DFT results

gaseous CHFClI⁺, doublet, cation of: chlorofluoroiodomethane by ωB97X-D3(BJ) => Hirshfeld spin density on H 0.00, Hirshfeld spin density on F 0.00, Hirshfeld spin density on Cl 0.20, Hirshfeld spin density on I 0.79
monoclinic hafnium oxide in P2₁/c, V_Hf–Si_Hf, charge -3, spin 1/2, about C1 symmetry, nucleus: O with 4 Hf at 2.13 to 2.24 Å, 2.75 Å from the atom with the most spin by hybrid DFT (HSE06) => isotropic ¹⁷O hyperfine constant A_iso -3.73 MHz, ¹⁷O dipolar hyperfine coupling T (A∥ = a_iso + 2T) -3.07 MHz, ¹⁷O quadrupole coupling constant -0.59 MHz, asymmetry parameter η 0.26, Voronoi spin population of the atom 0.015 electrons, spin-up minus spin-down s occupation in the atom's PAW sphere 0.001 electrons
B-tantalum pentoxide in C2/c, Mn_Ta center by hybrid DFT (HSE06) (remark: less sure for a partly filled d or f shell; the carriers may be the host's own; a charge may not be stable; the host's gap is unsure; this method missed its lab check) => (+/2+) defect level above the top of the valence band 0.48 eV, (+/2+) defect level below the bottom of the conduction band 4.28 eV
NbF⁺ + Cl dissociation pathway of isolated NbFCl⁺ by ωB97M-V//ωB97X-D3(BJ) (remark: not checked against measurements) => dissociation energy D_0 4.32 eV
gas-phase dissociation AcOMe → OAc + CH3, parent molecule: methyl acetate by r²SCAN-D4//ωB97X-D3(BJ) (remark: not checked against measurements) => BDE(0 K) 3.19 eV
T-phase (P4mm) BaTiO₃ (001) layer between two grounded Ag (001) contacts, 16 cation planes thick, ending in TiO2 below and BaO above, fcc Ag strained to fit the film, abrupt single-domain model, polarized toward the top interface by RPBE on r²SCAN+rVV10 geometries (remark: not checked against measurements; carriers spilled into the film in r2SCAN+rVV10, so barriers and fields reflect a pinned band edge, not the interface) => out-of-plane electric field Ez inside the film (negative if antiparallel to P) 0.0 MV/cm
acetic acid adsorbed on AlN(0001), with NH2 on three in four of the top Al atoms and NH3 on the rest, coverage 1.00 per nm², intact by ωB97M-V//r²SCAN+rVV10 (remark: not checked against measurements; the slab has an unscreened polarization field; at best metastable, as a reacted form is lower in r2SCAN+rVV10) => E_slab+ads − E_slab − E_ads,free -0.57 eV
fcc Ir Σ9 (114)[11̄0] symmetrical tilt grain boundary with F impurity, one solute atom per 1.25 nm² by RPBE (remark: only its sign in r2SCAN was checked against measurements; the parted cell's thin grains changed as it relaxed) => Rice-Wang strengthening energy per solute atom (positive = strengthening, negative = embrittling), solute left at its as-cleaved site -1.42 eV